crystal, symmetry, case, functional, remark, result
Ge2Nb2Ta, P4/mbm, -, DFT (r2SCAN), -, density of states N(E) averaged over approximately EF ± 0.4 eV 0.505 states/eV per atom
Al3Hf4In3Os2, P-6m2, 1 + 1 superlattice, PET-OMAD-S (machine-learned potential), -, bulk modulus B 142 GPa
Co2CrRu, I-4m2, -, RPA@PBEsol, doubtful: it includes the strain energy of another functional's geometry, enthalpy of formation 0.14 eV per atom
MgPt2Si2, Cmcm, -, PET-OMat-S (machine-learned potential), -, volume 16.7 A^3/atom